We ran r2SCAN+rVV10 on the (110) surface of RuGe [Pm-3m] (17.0 Å film) (remark: doubtful: it includes the strain energy of another functional's geometry) and found that its surface energy σ is 1.6 J m-2.
We ran rigid-ion Morse (force field) on a (110)-oriented surface of rutile germanium(IV) oxide [P42/mnm, #136] (9.4 Å film) and found that its surface energy σ is 2.0 J m-2.
When a (010)-oriented surface of monoclinic YIn2Cu3O6 [C2/m, #12] (5.1 Å film) is calculated with DFT-PBEsol, the surface energy σ is 0.9 J m-2.
When a (001)-oriented surface of rock-salt vanadium(IV) carbide (6.2 Å film) is calculated with DFT (LDA) (remark: doubtful: it includes the strain energy of another functional's geometry), the surface energy σ is 1.8 J m-2. Experiment gives VC (Fm-3m) a mean surface energy of 1.35 J/m².
When a (010)-oriented surface of orthorhombic caesium triiodide (CsI3) [Pnma, #62] (6.8 Å film) is calculated with DFT (LDA) (remark: doubtful: it includes the strain energy of another functional's geometry), the surface energy σ is 0.1 J m-2.
We ran DFT-PBE on a (001)-oriented surface of cubic iridium monosilicide (IrSi) [P213, #198] (4.7 Å film) (remark: doubtful: it includes the strain energy of another functional's geometry) and found that its surface energy σ is 1.3 J m-2.
When a (001)-oriented surface of orthorhombic CrGeTe2 [Pnnm, #58] (6.1 Å film) is calculated with PET-OMat-S (machine-learned potential), the surface energy σ is 0.4 J m-2.
We ran PET-OMat-S (machine-learned potential) on the (010) surface of orthorhombic PtSi [Pnma] (5.5 Å film) and found that its surface energy σ is 1.4 J m-2.
We ran PET-OMat-S (machine-learned potential) on a (001)-oriented surface of rutile vanadium(IV) oxide [P42/mnm, #136] (7.1 Å film) and found that its surface energy σ is 1.5 J m-2.
When a (100)-oriented surface of tetragonal SrAgSF [P4/nmm, #129] (4.0 Å film) is calculated with DFT-PBEsol, the surface energy σ is 0.7 J m-2.
When a (110)-oriented surface of tetragonal Fe5Co4Ni [P4/mmm, #123] (7.9 Å film) is calculated with DFT-r2SCAN (remark: doubtful: it includes the strain energy of another functional's geometry), the surface energy σ is 2.4 J m-2.
We ran RPBE on a (100)-oriented surface of tetragonal HfWTe8 [P422, #89] (6.6 Å film) and found that its surface energy σ is 0.1 J m-2.
We ran MEAM (force field) on a (11-20)-oriented surface of hexagonal CoFe [P-6m2, #187] (5.0 Å film) and found that its surface energy σ is 2.3 J m-2.
When the (11-20) surface of ferroelectric LiNbO3 [R3c] (5.2 Å film) is calculated with SevenNet-0+D3(BJ) (machine-learned potential), the surface energy σ is 1.1 J m-2.
When a (11-20)-oriented surface of trigonal ordered Mg0.25Cd0.25Zn0.5S [P3m1, #156] (6.0 Å film) is calculated with DFT-PBE, the surface energy σ is 0.4 J m-2.
When a (010)-oriented surface of monoclinic PdNiGe2 [P21/m, #11] (3.5 Å film) is calculated with rev-vdW-DF2 (remark: doubtful: it includes the strain energy of another functional's geometry), the surface energy σ is 1.2 J m-2.
We ran DFT-r2SCAN on a (110)-oriented surface of CsCl-type ScRu (13.6 Å film) (remark: doubtful: it includes the strain energy of another functional's geometry) and found that its surface energy σ is 2.0 J m-2.
When the (110) surface of beta-Y2Si2O7 [C2/m] (5.4 Å film) is calculated with SevenNet-0+D3(BJ) (machine-learned potential), the surface energy σ is 1.3 J m-2.
We ran optB88-vdW on a (11-20)-oriented surface of trigonal GaBSb2 [P3m1, #156] (6.0 Å film) (remark: doubtful: it includes the strain energy of another functional's geometry) and found that its surface energy σ is 0.4 J m-2.
We ran MACE-MPA-0 (machine-learned potential) on a (110)-oriented surface of orthorhombic ordered Ta0.5Nb0.5Ga3 [Cmme, #67] (6.9 Å film) and found that its surface energy σ is 1.2 J m-2.
When a (100)-oriented surface of orthorhombic InGaAlSb3 [Imm2, #44] (6.7 Å film) is calculated with PBE+D3 (remark: doubtful: it includes the strain energy of another functional's geometry), the surface energy σ is 0.6 J m-2.
When a (010)-oriented surface of orthorhombic magnesium germanium nitride (9.9 Å film) is calculated with PET-OMAD-S (machine-learned potential), the surface energy σ is 1.8 J m-2.
We ran DFT-PBE on a (110)-oriented surface of tetragonal Ti2HfCN2 [I4/mmm, #139] (8.8 Å film) (remark: doubtful: it includes the strain energy of another functional's geometry) and found that its surface energy σ is 1.3 J m-2.
We ran DFT-PBEsol on a (101)-oriented surface of tetragonal RbFe2As2 [I4/mmm, #139] (10.7 Å film) (remark: doubtful) and found that its surface energy σ is 1.0 J m-2.
When the (11-20) surface of BGaAlSb3 [P3m1] (8.3 Å film) is calculated with SevenNet-0 (machine-learned potential), the surface energy σ is 0.2 J m-2.
We ran MACE-MPA-0 (machine-learned potential) on the (100) surface of Co3Ag [I4/mmm] (7.4 Å film) and found that its surface energy σ is 1.5 J m-2.
We ran DFT-PBE on a (110)-oriented surface of orthorhombic Fe2PtNi [Pmmm, #47] (4.3 Å film) and found that its surface energy σ is 1.8 J m-2.
We ran DFT-PBE on a (001)-oriented surface of common salt (NaCl) (11.2 Å film) and found that its surface energy σ is 0.1 J m-2. When the (001) surface of NaCl (Fm-3m) is measured, the surface energy is 0.3 J/m² ((001) face, extrapolated to 0 K, cleavage or contact angle).
We ran PET-OMat-S (machine-learned potential) on a (111)-oriented surface of L12-ordered Fe3Pt (8.6 Å film) and found that its surface energy σ is 2.0 J m-2.
When the (0001) surface of C40 NbSi2 [P6422] (8.8 Å film) is calculated with DFT-PBE (remark: doubtful: it includes the strain energy of another functional's geometry), the surface energy σ is 2.2 J m-2.
When the (110) surface of Li2PdAl [F-43m] (8.6 Å film) is calculated with DFT-PBE, the surface energy σ is 1.0 J m-2.
When a (010)-oriented surface of monoclinic Ga3P2As [Cm, #8] (11.7 Å film) is calculated with PET-OMat-S (machine-learned potential), the surface energy σ is 0.6 J m-2.